Calculated properties

1. SnPbSb2O4ICl (space group No. 38), 1 + 1 superlattice: DFT-HSE06 hole mass (harmonic mean over directions) 1.257 m_e
2. MoAsP (space group No. 26), 1 + 1 superlattice: DFT-r2SCAN computed band gap 0.0 eV